Calculated properties

compound  symmetry  system  method  remark  result
HfPd  Pm-3m  -  optB88-vdW  -  electronic density of states near the Fermi level (within about 0.2 eV) 0.949 states/eV per atom; mean Fermi velocity ⟨vF⟩ 5.347 10⁵ m/s
TiNbO4  I-4m2  +2.4% biaxial strain in the (001) plane, other dimensions held  rSCAN  -  electronic density of states near the Fermi level (within about 0.2 eV) 0.409 states/eV per atom; spin polarization around the Fermi energy 75.31 %; largest single-site spin moment (m_max) 0.496 μ_B
CuO  P42/mmc  -  PBE+D3  -  electronic density of states near the Fermi level (within about 0.2 eV) 0.553 states/eV per atom; mean Fermi velocity ⟨vF⟩ 3.002 10⁵ m/s
In2B3N3As2  R3m  -  vdW-DF-cx  doubtful  electronic density of states near the Fermi level (within about 0.2 eV) 0.159 states/eV per atom